DFT results

## CsKCa2Sb2 (space group No. 99)
PET-OMat-S (machine-learned potential) results
elastic constant C44: 4.73 GPa
Poisson's ratio (Hill average): 0.301
longitudinal speed of sound in a polycrystal: 2.954 km/s
transverse speed of sound in a polycrystal: 1.577 km/s
elastic Debye temperature: 150.8 K